Computed values

According to DFT (r2SCAN), a neutral Co vacancy (V_{Co}) (site 3 of 5) in orthorhombic Co10HfLa (Pmmm) (24-atom cell) has a mean outward shift of the defect site's first shell of neighbours of -0.030 Å and a largest shift of a host atom of 0.212 Å.
According to DFT (LDA), monoclinic BiIr2SbSe2 (P2_1) (remark: doubtful: it includes the strain energy of another functional's geometry) has an energy of formation of -0.38 eV per atom.